Simulation summary

MACE-MPA-0 (machine-learned potential) gives Ga3NPSb in Cm a lowest optical phonon frequency at Γ (imaginary shown as negative) of 68.27 cm^-1. PET-OMat-S (machine-learned potential) predicts that Ag4Al3GaTe8 in P1 has a volume of 31 Å³/atom. SCAN+rVV10 gives the Ni_{Cr} defect (site 3 of 4) in Cr3Se5Tl in P-1 (1/12 substitution) a density of states N(E) averaged over approximately EF ± 0.4 eV of 0.169 states/eV per atom, a spin polarization near EF of 84.90 %, a net spin magnetic moment per cell of 34 μB and a highest spin moment of any atom of 3.092 μB. DFT-HSE06 gives the V_{La}^× defect (9-fold site) in Ge5La8Pt in I-4 (28-atom host supercell) a calculated HOMO-LUMO gap of 0.000 eV. DFT-PBEsol predicts that Hf2ZrTaSi2 in Fmm2 has a density of states N(E) averaged over approximately EF ± 0.4 eV of 0.435 states/eV per atom. DFT-r2SCAN gives the (101) surface of AuAlS2 in P42/m (12.5 Å film) a mean NN distance of 2.255 Å, an extent of the slab's atomic coordinates along the surface normal of 12.02 Å and a smallest interatomic separation of 2.113 Å. DFT-r2SCAN gives Hg2S3SeZn2 in Cm a calculated Eg of 0.8 eV. MS0 gives Sc5Sb3PSe in Cm a density of states N(E) averaged over approximately EF ± 0.4 eV of 0.262 states/eV per atom. PET-MAD-S 1.6 (machine-learned potential) predicts that a neutral P vacancy in La6SiP2S3 in C2/m (36-atom cell, from the pure elements) has a ΔEf of 4.4 eV. DFT-PBEsol predicts that the Au_{Mg} defect (site 2 of 3) in Mg3MoO6 in R3 (4.76% Au doping) has a net spin magnetic moment per cell of 1 μB and a highest spin moment of any atom of 0.386 μB. DFT-HSE06 gives AlCuGa4Te8 in P-42m a calculated largest gap near EF of 1.013 eV and a calculated HOMO-LUMO gap of 1.013 eV. BEEF-vdW predicts that the V_{Ni}^× defect (site 1 of 2) in Al4Ni2PtRu in P4/mmm (32-atom simulation cell, with respect to the elemental phases) (remark: doubtful: it includes the strain energy of another functional's geometry) has a ΔEf of 0.8 eV.